At the r2SCAN+rVV10//rev-vdW-DF2 level, the loss of one H atom from adsorbed Rh(CH2CHCH2) to the Rh(211) surface, leaving Rh(CH2CHCH)* and H* (remark: this method puts whole depositions too far uphill; the slab's lower magnetic state isn't used) shows a reaction energy at infinite separation of the adsorbed species of -0.09 eV.
At the optB88-vdW//rev-vdW-DF2 level, *C2H5 + *O → *C2H4 + *OH on Co(0001) (remark: not checked against measurements) shows a reaction energy at infinite separation of the adsorbed species of -0.03 eV.
At the rev-vdW-DF2 level, CH3C(CH)N* → CH3CCH* + N* on Co/Si-terminated CoSi(100) (remark: not checked against measurements) shows a reaction energy at infinite separation of the adsorbed species of 0.76 eV.
At the optB88-vdW//r2SCAN+rVV10 level, the reaction O-H* + Ru(dmbd)(CO)3 → O-Ru(CO)3(dmbd·H)* (Ru(dmbd)(CO)3 = tricarbonyl(2,3-dimethylbutadiene)ruthenium) on hydroxylated m-ZrO2(-111) slab carrying 4.5 bridging OH per nm² (supercell area of 1.33 nm²) (remark: not checked against measurements) shows an energy of the adsorbed products relative to the separated reactants, with surface annealing of -0.60 eV.
According to HSE06-D3(BJ)//r2SCAN+rVV10, the reaction H2O(g) → OH* + H* (dissociative adsorption) at two neighbouring atoms of a step's edge (bare Si and bare Si) on otherwise H-covered 4H-SiC(000-1) with bilayer steps (2.62 nm² cell) (remark: not checked against measurements; a structure isn't fully relaxed; its electronic state is in doubt) has an energy change on going from the separated reactants to the product of -4.11 eV.
According to HSE06-D3(BJ)//r2SCAN+rVV10, the reaction Si-H* + Ru(cymene)(chd) → Si-Ru(cymene)(chd·H)* (Ru(cymene)(chd) = (1,3-cyclohexadiene)(p-cymene)ruthenium) on H-terminated Si(100)-(2×1), one H per surface dimer atom (supercell area of 1.18 nm²) (remark: not checked against measurements; the path runs on past a lower product) has a ΔE, separated reactants → adsorbed products of -0.93 eV.
At the RPBE//rev-vdW-DF2 level, the reaction CHC* → CH* + C* on Si-terminated CoSi2(111) (remark: not checked against measurements; the surface itself rearranges) shows a reaction energy at infinite separation of the adsorbed species of 1.67 eV.
At the RPBE//rev-vdW-DF2 level, the decomposition of adsorbed Al(N(CH3)2)3F to adsorbed Al(N(CH3)2)3 and adsorbed F on γ-TiAl(110) with Al termination (remark: this method puts whole depositions too far uphill) shows a reaction energy at infinite separation of the adsorbed species of 0.13 eV.